Computed values

r²SCAN + SOC run on As₂BaSr (P-62m, #189), free holes (remark: The undoped crystal's own electrons and holes change the coefficient by 10 μV/K or more up to 10¹⁸ per cm³ at 600 K and up to 10¹⁹ at 900 K, and the second set's often at heavier doping and lower temperature too. Those values, of which some even have their sign reversed, hang on the gap, and on giving electrons and holes the same relaxation time. r2SCAN usually makes a gap too narrow. HSE06 gives these bands a gap of 0.82 eV) finished: highest power factor over relaxation time (300 K) = 3.8 ×10¹⁰ W/(m K² s), highest power factor over relaxation time (600 K) = 11 ×10¹⁰ W/(m K² s), highest power factor over relaxation time (900 K) = 15 ×10¹⁰ W/(m K² s)
r2SCAN run on CsPbF3 (R3c) finished: largest harvesting figure = 7.9 GPa
r2SCAN run on In₂O₆SnZn (R3, #146) finished: largest longitudinal e = 1.24 C/m², largest longitudinal d = 5.1 pC/N, largest shear d = 6.7 pC/N, size of hydrostatic d = 6.1 pC/N, largest longitudinal g = 34.2 mV m/N, largest thickness coupling k2 = 4.4 %
r2SCAN run on CGaTa₂ MAX phase finished: vibrational free energy (50 K) = 51 meV/atom, vibrational free energy (100 K) = 48 meV/atom, vibrational free energy (200 K) = 33 meV/atom, vibrational free energy (298 K) = 9 meV/atom, vibrational free energy (600 K) = -104 meV/atom, vibrational free energy (1000 K) = -310 meV/atom